Calculated properties

r²SCAN molecular dynamics predicts that one impact of a neutral 50 eV Ar atom on (100)-oriented Si slab with a 2×1 reconstruction and every dimer atom singly terminated by Cl (incident at 75° from the normal, on a line that passes 0.97 Å from Cl 1.9 Å above the top and 0.70 Å from Cl 1.9 Å above the top, slab at 0 K, depths below the host's highest atom, negative above it) (remark: one trajectory, not a mean) has a distance of the incident particle from the nearest target atom 118.4 fs into the simulation of 4.08 Å. r²SCAN molecular dynamics gives one impact of a neutral 5 eV F atom on uncovered W(110) substrate (incident along the normal, aimed at a point 0.1 Å from the highest W atom, on a line that passes 0.10 Å from W at the top and 1.48 Å from W 2.1 Å below the top, slab at 0 K, depths below the host's highest atom, negative above it) (remark: one trajectory, not a mean) a distance of the incident particle from the nearest target atom 41.4 fs into the simulation of 3.09 Å. r²SCAN molecular dynamics predicts that one impact of a neutral 5 eV Cl atom on HfO2(-111) (monoclinic, clean surface) (incident along the normal, aimed at a point 0.1 Å from the highest Hf atom, on a line that passes 1.69 Å from O at the top and 0.10 Å from Hf 0.9 Å below the top, slab at 0 K, depths below the host's highest atom, negative above it) (remark: one trajectory, not a mean) has a distance of the incident particle from the nearest target atom 1.3 fs into the simulation of 3.92 Å, a distance of the incident particle from the nearest target atom 13.2 fs into the simulation of 3.36 Å, a distance of the incident particle from the nearest target atom 24.9 fs into the simulation of 2.81 Å, a distance of the incident particle from the nearest target atom 36.2 fs into the simulation of 2.32 Å, a distance of the incident particle from the nearest target atom 51 fs into the simulation of 1.87 Å and a distance of the incident particle from the nearest target atom 53.2 fs into the simulation of 1.86 Å. r²SCAN molecular dynamics predicts that one impact of a neutral 4 eV Xe atom on uncovered Pt(111) substrate (incident at 45° from the normal, on a line that passes 1.37 Å from Pt at the top and 0.74 Å from Pt at the top, slab at 0 K, depths below the host's highest atom, negative above it) (remark: one trajectory, not a mean) has a distance of the incident particle from the nearest target atom 142.3 fs into the simulation of 2.27 Å, a distance of the incident particle from the nearest target atom 172.3 fs into the simulation of 2.56 Å, a distance of the incident particle from the nearest target atom 244.3 fs into the simulation of 3.30 Å, a distance of the incident particle from the nearest target atom 280.3 fs into the simulation of 3.52 Å, a distance of the incident particle from the nearest target atom 316.3 fs into the simulation of 3.87 Å and a distance of the incident particle from the nearest target atom 388.3 fs into the simulation of 4.78 Å. r²SCAN molecular dynamics predicts that one impact of a neutral 14 eV Ar atom on (0001) graphite surface (incident at 60° from the normal, on a line that passes 1.38 Å from C at the top and 1.31 Å from C at the top, slab at 0 K, depths below the host's highest atom, negative above it) (remark: one trajectory, not a mean) has a distance of the incident particle from the nearest target atom 1.3 fs into the simulation of 3.49 Å, a distance of the incident particle from the nearest target atom 9.2 fs into the simulation of 3.20 Å, a distance of the incident particle from the nearest target atom 17.1 fs into the simulation of 2.83 Å, a distance of the incident particle from the nearest target atom 25.1 fs into the simulation of 2.48 Å, a distance of the incident particle from the nearest target atom 33.4 fs into the simulation of 2.35 Å and a distance of the incident particle from the nearest target atom 42.1 fs into the simulation of 2.18 Å. r²SCAN molecular dynamics gives one impact of a neutral 50 eV Ar atom on uncovered Cu(111) substrate (incident along the normal, aimed at a point 0.1 Å from the highest Cu atom, on a line that passes 0.10 Å from Cu at the top and 1.36 Å from Cu 2.1 Å below the top, slab at 0 K, depths below the host's highest atom, negative above it) (remark: one trajectory, not a mean) a distance of the incident particle from the nearest target atom 31.4 fs into the simulation of 2.58 Å, a distance of the incident particle from the nearest target atom 44.1 fs into the simulation of 2.85 Å, a distance of the incident particle from the nearest target atom 58.1 fs into the simulation of 3.24 Å, a distance of the incident particle from the nearest target atom 70.9 fs into the simulation of 3.68 Å and a distance of the incident particle from the nearest target atom 83.8 fs into the simulation of 4.18 Å.